Simulation summary

r2SCAN+D3(BJ) gives a two-dimensional crystal of BaSeS in Cmcm (N = 2 layers) a conduction band minimum below the vacuum level of 3.3 eV.
HSE06 gives a (1 0 0)-oriented surface of Ti4Co intermetallic in I4/m (film thickness 7.0 Å) a calculated band gap E_g of 0.0 eV.
r²SCAN gives CaLa2Ir intermetallic in R-3m a compression modulus of 25 GPa.
HSE06 gives BaSrMg2Si2 in P4mm a DOS near E_F (about ±0.4 eV) of 0.066 states/eV per atom.